{"formula": "TaCoTe5", "sg": "Cmcm", "xc": "PBEsol", "remark": "doubtful: it includes the strain energy of another functional's geometry", "formation energy [eV/atom]": -0.18}
{"formula": "Ge6Si5C3", "sg": "Cm", "case": "B substituting for C (next to 4 Ge), 1 in 6", "xc": "HSE06", "DOS near EF (about ±0.4 eV) [states/eV per atom]": 0.076}
{"formula": "manganese dioxide (MnO2)", "sg": "Fd-3m, No. 227", "case": "neutral oxygen vacancy, 24-atom cell", "xc": "PBEsol", "remark": "not the ground state", "calculated gap between the highest occupied and lowest unoccupied levels [eV]": 0.000}
{"formula": "La2AlSi", "sg": "Pmc21, No. 26", "case": "neutral lanthanum vacancy (15-fold site), 32-atom cell, from the pure elements", "xc": "r²SCAN", "formation enthalpy [eV]": 2.94}